Calculated properties

DD-r²SCAN predicts that a rhenium-on-gallium substitution in InGaZnO₄ (indium gallium zinc oxide) in P2/m, no. 10 (ordered cation arrangement, net magnetization 0 μB (q = +4), 1 μB (q = +3)) (remark: an unsure charge correction) has a transition level above valence band (+4/+3) of 1.03 eV and a transition level below conduction band (+4/+3) of 3.05 eV.
r²SCAN+rVV10 gives isolated Bi adatom on an unsupported 1T-PtSe₂ monolayer (remark: such values missed their lab check) a transition level above valence band (+1/0) of 0.30 eV, a transition level below conduction band (+1/0) of 1.27 eV, a transition level relative to the vacuum level (+1/0) of -5.65 eV, a transition level above valence band (0/-1) of 1.04 eV, a transition level below conduction band (0/-1) of 0.53 eV and a transition level relative to the vacuum level (0/-1) of -4.91 eV.
DD-RSH-CAM predicts that a germanium-on-aluminum substitution in normal spinel magnesium aluminium oxide (remark: the host's gap may be too wide; this method missed its lab check) has a transition level above valence band (+1/-1) of 7.16 eV and a transition level below conduction band (+1/-1) of 2.08 eV.
DD-RSH-CAM gives a silver interstitial in cubic yttrium sesquioxide in Ia3̄, no. 206 (remark: a lower state may be missing; the guest may have taken a host atom's site; the carriers may be the host's own; less sure for a partly filled d or f shell; the host's gap may be too wide; this method missed its lab check) a transition level above valence band (+1/-1) of 5.44 eV and a transition level below conduction band (+1/-1) of 1.65 eV.
r²SCAN with HSE06 band edges + a hydrogenic model with r²SCAN's band mass predicts that a niobium-on-titanium substitution in anatase (titanium(IV) oxide) (remark: less sure for a partly filled d or f shell; the host's gap is unsure; this method missed its lab check) has a transition level above valence band (+1/0) of 3.63 eV and a transition level below conduction band (+1/0) of 0.00 eV. As measured, TiO2 (phase not stated) has a defect level below the conduction band of 0.05 eV (for Nb, donor, approximate ionization energy).
HSE06 predicts that a carbon interstitial in zincblende Si₀.₅Ge₀.₅ in F4̄3m, no. 216 (ordered alloy, lowest-energy configuration for each charge state) (remark: not checked against measurements) has a transition level above valence band (+1/0) of 0.25 eV, a pressure coefficient of the transition level's height above the valence band (+1/0) of -10 meV/GPa and a pressure coefficient of the transition level's depth below the conduction band (+1/0) of -8 meV/GPa.
r²SCAN with HSE06 band edges + a polaron self-interaction correction gives a gallium-on-zirconium substitution in ordered Hf₀.₅Zr₀.₅O₂ in Cmmm, no. 65 (remark: the host's gap may be too narrow; the carriers probably lie mostly on the host's atoms; this method missed its lab check) a transition level above valence band (0/-1) of 0.76 eV and a transition level below conduction band (0/-1) of 4.54 eV.
HSE06 predicts that a nickel-on-silicon substitution in 4H-carborundum in P6₃mc, no. 186 (lowest-energy structure taken separately for each charge) (remark: not checked against measurements) has a transition level above valence band (0/-1) of 0.91 eV, a pressure coefficient of the transition level's height above the valence band (0/-1) of 8 meV/GPa and a pressure coefficient of the transition level's depth below the conduction band (0/-1) of -5 meV/GPa.
rev-vdW-DF2 predicts that substitutional defect C_Se in an unsupported 2H-WSe₂ sheet one monolayer thick (remark: such values missed their lab check) has a transition level above valence band (0/-1) of 1.08 eV, a transition level below conduction band (0/-1) of 0.52 eV, a transition level relative to the vacuum level (0/-1) of -4.23 eV, a transition level above valence band (-1/-2) of 2.04 eV, a transition level below conduction band (-1/-2) of -0.45 eV and a transition level relative to the vacuum level (-1/-2) of -3.27 eV.
r²SCAN+rVV10 with HSE06 band edges predicts that an iridium-on-boron substitution in hexagonal boron nitride (remark: spin-orbit coupling matters here, and is left out; a lower state may be missing; less sure for a partly filled d or f shell; the host's gap may be too narrow) has a transition level above valence band (-1/-2) of 4.49 eV and a transition level below conduction band (-1/-2) of 1.02 eV.
r²SCAN with HSE06 band edges + a hydrogenic model with r²SCAN's band mass predicts that a hydrogen-on-oxygen substitution in ZnO (zinc monoxide) (remark: the host's gap may be too narrow; this method missed its lab check) has a transition level above valence band (+1/0) of 2.51 eV and a transition level below conduction band (+1/0) of 0.03 eV. When ZnO (P63mc) is measured, the defect level below the conduction band is 0.025 eV (for H, donor, ionization energy, high-resolution energy loss spectroscopy). When ZnO (wurtzite, P63mc) is measured, the defect level below the conduction band is 47 meV, or 0.047 eV (for H, donor, O site, liquid-helium temperature).
HSE06 predicts that N on Mo's site in free-standing monolayer MoSi2N4 (remark: such values missed their lab check) has a transition level above valence band (-1/-2) of 2.50 eV, a transition level below conduction band (-1/-2) of -0.22 eV and a transition level relative to the vacuum level (-1/-2) of -3.29 eV.
HSE06 predicts that free-standing GaSe monolayer with Se at the Ga site (remark: such values missed their lab check) has a transition level above valence band (+1/0) of 0.48 eV, a transition level below conduction band (+1/0) of 2.37 eV, a transition level relative to the vacuum level (+1/0) of -5.83 eV, a transition level above valence band (0/-1) of 1.15 eV, a transition level below conduction band (0/-1) of 1.69 eV and a transition level relative to the vacuum level (0/-1) of -5.16 eV.
HSE06 predicts that palladium on a lattice site in diamond (carbon) (remark: less sure for a partly filled d or f shell; the host's gap may be too narrow) has a transition level above valence band (+2/+1) of 1.00 eV, a transition level below conduction band (+2/+1) of 4.30 eV, a transition level above valence band (+1/0) of 2.27 eV, a transition level below conduction band (+1/0) of 3.03 eV, a transition level above valence band (0/-1) of 3.38 eV and a transition level below conduction band (0/-1) of 1.92 eV.
r²SCAN+rVV10+SOC predicts that isolated F adatom on an unsupported 1T-PtS₂ monolayer (remark: such values missed their lab check) has a transition level above valence band (+1/0) of 0.80 eV, a transition level below conduction band (+1/0) of 1.21 eV, a transition level relative to the vacuum level (+1/0) of -5.80 eV, a transition level above valence band (0/-1) of 1.44 eV, a transition level below conduction band (0/-1) of 0.57 eV and a transition level relative to the vacuum level (0/-1) of -5.16 eV.
HSE06 + a hydrogenic model with r²SCAN's band mass gives a copper interstitial in rhombohedral moly disulfide (remark: a lower state may be missing; less sure for a partly filled d or f shell; this method missed its lab check) a transition level above valence band (+1/0) of 1.26 eV and a transition level below conduction band (+1/0) of 0.08 eV.
HSE06 predicts that tellurium on a lattice site in Si (elemental silicon) (spin magnetic moments of 1 and 0 μB in charge states +1 and 0, respectively) has a transition level above valence band (+1/0) of 1.01 eV and a transition level below conduction band (+1/0) of 0.13 eV. In the lab, Si (Fd-3m) shows a defect level below the conduction band of 202 meV (for Te, donor, thermal ionisation energy) and a defect level below the conduction band of 0.19 eV (for Te, deep donor, Te-implanted, pulsed ruby laser annealed, temperature-dependent Hall).
DD-r²SCAN gives an indium–vacancy defect pair (In_Hf–V_O) in monoclinic hafnium(IV) oxide in P2₁/c, no. 14 (O site with 3 Hf ligands, mean bond length 2.08 Å, net spin moment 1 μB when the charge is +2 and 0 μB when it is +1) (remark: the host itself traps this carrier about as well) a transition level above valence band (+2/+1) of 0.70 eV and a transition level below conduction band (+2/+1) of 5.88 eV.
DD-r²SCAN predicts that interstitial nitrogen in AlN (aluminium nitride) (lowest-energy structure taken separately for each charge) (remark: not checked against measurements) has a transition level above valence band (+1/0) of 2.74 eV, a pressure coefficient of the transition level's height above the valence band (+1/0) of -4 meV/GPa and a pressure coefficient of the transition level's depth below the conduction band (+1/0) of 48 meV/GPa.
HSE06 predicts that calcium on a lattice site in Ge (germanium) (remark: an unsure finite-size correction; spin-orbit coupling matters here, and is left out; may be too deep; a charge may not be stable; this method missed its lab check) has a transition level above valence band (-1/-2) of 0.27 eV and a transition level below conduction band (-1/-2) of 0.49 eV.
rev-vdW-DF2 gives W on S's site in free-standing monolayer WS2 (2H) under 2% biaxial compression (remark: the same atoms are lower as another defect; such values missed their lab check) a transition level above valence band (+1/0) of 0.66 eV, a transition level below conduction band (+1/0) of 1.22 eV, a transition level relative to the vacuum level (+1/0) of -5.19 eV, a transition level above valence band (0/-1) of 1.73 eV, a transition level below conduction band (0/-1) of 0.14 eV and a transition level relative to the vacuum level (0/-1) of -4.11 eV.
DD-RSH-CAM predicts that a cobalt interstitial in ZnSe (zinc monoselenide) (remark: a lower state may be missing; less sure for a partly filled d or f shell; this method missed its lab check) has a transition level above valence band (+2/+1) of 1.66 eV and a transition level below conduction band (+2/+1) of 1.42 eV.
DD-RSH-CAM predicts that a bromine-on-selenium substitution in alpha-germanium(II) selenide in Pnma, no. 62 (remark: a charge may not be stable; this method missed its lab check) has a transition level above valence band (+1/-1) of 1.22 eV and a transition level below conduction band (+1/-1) of 0.07 eV.
DD-r²SCAN predicts that a titanium-on-gallium substitution in GaAs (gallium monoarsenide) (lowest-energy structure taken separately for each charge) has a transition level above valence band (+1/0) of 0.42 eV, a pressure coefficient of the transition level's height above the valence band (+1/0) of 3 meV/GPa and a pressure coefficient of the transition level's depth below the conduction band (+1/0) of 111 meV/GPa. Measurements on GaAs (F-43m) find a defect level above the valence band of 0.6 eV (for Ti, donor, Ti3+/Ti4+, Ga site, capacitance spectroscopy).
G0W0@r²SCAN + r²SCAN relaxation energies gives interstitial Mo in wurtzite BeO in P63mc (remark: a lower state may be missing; less sure for a partly filled d or f shell; an unsure finite-size correction; the host's gap may be too narrow; not converged with the cell's size; not checked against measurements) a transition level above valence band (-2/-4) of 9.21 eV.
r²SCAN with HSE06 band edges predicts that a manganese-on-silicon substitution in Si₂ON₂ (disilicon dinitride oxide) in Cmc2₁, no. 36 (remark: less sure for a partly filled d or f shell; the host's gap may be too narrow; this method missed its lab check) has a transition level above valence band (+1/0) of 1.58 eV, a transition level below conduction band (+1/0) of 5.04 eV, a transition level above valence band (0/-1) of 2.67 eV, a transition level below conduction band (0/-1) of 3.94 eV, a transition level above valence band (-1/-2) of 4.15 eV and a transition level below conduction band (-1/-2) of 2.46 eV.
HSE06 predicts that a phosphorus-on-oxygen substitution in beta-gallium sesquioxide (lowest-energy structure taken separately for each charge) (remark: its two charges lie on unlike sites or axes; not checked against measurements) has a transition level above valence band (+1/-1) of 3.15 eV, a pressure coefficient of the transition level's height above the valence band (+1/-1) of -3 meV/GPa and a pressure coefficient of the transition level's depth below the conduction band (+1/-1) of 49 meV/GPa.
r²SCAN gives a chlorine–oxygen defect pair (Cl_O–Oᵢ) in monoclinic zirconium(IV) oxide in P2₁/c, no. 14 (lowest-energy structure taken separately for each charge) (remark: one charge would lose its carrier to a band; not checked against measurements) a transition level above valence band (-1/-2) of 4.28 eV, a pressure coefficient of the transition level's height above the valence band (-1/-2) of 18 meV/GPa and a pressure coefficient of the transition level's depth below the conduction band (-1/-2) of -17 meV/GPa.
r²SCAN gives a rhenium-on-silicon substitution in β-trisilicon tetranitride (lowest-energy structure taken separately for each charge) (remark: not checked against measurements) a transition level above valence band (0/-1) of 2.94 eV, a pressure coefficient of the transition level's height above the valence band (0/-1) of 4 meV/GPa and a pressure coefficient of the transition level's depth below the conduction band (0/-1) of 10 meV/GPa.
PBEsol on r²SCAN geometries predicts that Zn interstitial in a-Si₄O₅N₂ (averaged over the lowest-energy site in each cell) (remark: not checked against measurements; a learned potential made the glass; charge or spin leaves the guest in some cells) has a transition level above valence band (+2/+1) of 1.22 eV and a transition level above valence band (+1/0) of 1.33 eV.
DD-RSH-CAM gives an antimony-on-gallium substitution in GaP (gallium monophosphide) a transition level above valence band (+2/+1) of 1.12 eV, a transition level below conduction band (+2/+1) of 1.20 eV, a transition level above valence band (+1/0) of 1.38 eV and a transition level below conduction band (+1/0) of 0.93 eV.
DD-RSH-CAM gives K on Al's site in zinc-blende AlAs in F-43m (remark: not converged with the cell's size; a less sure level) a transition level above valence band (+1/0) of 0.53 eV and a transition level below conduction band (+1/0) of 1.71 eV.